HfSSe [P3m1] / B3PW91 / calculated bandgap: 1.74 eV
TiZr3O8 [P2/m], on the lattice of TiRu3O8 / r²SCAN / calculated bandgap: 3.34 eV